DFT results

1. orthorhombic LaPtGa₃ in Fmm2, #42: DFT (LDA) density of electronic states g(E) within roughly 0.4 eV on either side of the Fermi level 0.454 states/eV per atom
2. orthorhombic Ni₃RhAl₆ in Amm2, #38: DFT-PBEsol density of electronic states g(E) within roughly 0.4 eV on either side of the Fermi level 0.350 states/eV per atom, G_VRH 58.30 GPa, Young's modulus E in the Hill approximation 155.6 GPa, highest Γ-point phonon frequency of the simulation cell 396.6 cm-1, Ni₂Al₃–Rh₂Al₃ mixing energy (I4/mmm endmembers as reference) 9.678 meV/atom, Poisson's ratio ν_H in the Hill approximation 0.334
3. monoclinic ordered Ta₀.₅Nb₀.₅PtS₃Se in Cm, #8: GFN1-xTB (tight binding) (remark: doubtful: it relaxed to a cell whose proportions differ from the given one's by over 8%) density of electronic states g(E) within roughly 0.4 eV on either side of the Fermi level 0.513 states/eV per atom, highest Γ-point phonon frequency of the simulation cell 368.6 cm-1
4. orthorhombic Sr₂Ru₄GaGeAs₂ in Amm2, #38: DFT-HSE06 density of electronic states g(E) within roughly 0.4 eV on either side of the Fermi level 0.309 states/eV per atom, highest Γ-point phonon frequency of the simulation cell 288.7 cm-1, SrRu₂GeAs–SrRu₂GaAs mixing energy (I4mm endmembers as reference) 2.386 meV/atom
5. orthorhombic ordered Zr₀.₅Ti₂.₅Te₂ in Cmmm, #65: BEEF-vdW density of electronic states g(E) within roughly 0.4 eV on either side of the Fermi level 0.858 states/eV per atom, Zr₃Te₂–Ti₃Te₂ mixing energy (I4/mmm endmembers as reference) 16.59 meV/atom
6. tetragonal Ti₃Nb₂Pd in P4/mmm, #123: DFT-PBEsol density of electronic states g(E) within roughly 0.4 eV on either side of the Fermi level 1.237 states/eV per atom
7. tetragonal Ta₄Nb₂Mo₃W₃ in I4/mmm, #139: DFT-r2SCAN density of electronic states g(E) within roughly 0.4 eV on either side of the Fermi level 0.732 states/eV per atom, highest Γ-point phonon frequency of the simulation cell 248.3 cm-1, Ta₂NbMo₃–Ta₂NbW₃ mixing energy (P4/mmm endmembers as reference) 1.522 meV/atom
8. cubic AgCr₄NiSe₈ in F-43m, #216: OFR2 (remark: doubtful) density of electronic states g(E) within roughly 0.4 eV on either side of the Fermi level 0.424 states/eV per atom, electron spin polarization in an energy window around E_F 58.50 %, largest on-site spin moment 2.855 Bohr magnetons